First-principles data

Formula & Space group & Functional & Result \\
\hline
Bi12SnO20 & I23 & DFT-HSE06 & theoretical least direct gap 3.97 eV \\
hexagonal Sr$_5$Cr$_3$O$_{12}$F & P6$_3$ & r2SCAN+U & theoretical least direct gap 0.54 eV \\
cubic Tl$_3$NbTe$_4$ & I$\bar{4}$3m & r2SCANh & theoretical least direct gap 2.18 eV; density 6.87 g/cm³; energy above competing phases -2 meV/atom \\
monoclinic C$_6$H$_4$O$_4$N$_2$ & P2$_1$/c & DFT-HSE06 & theoretical least direct gap 3.51 eV \\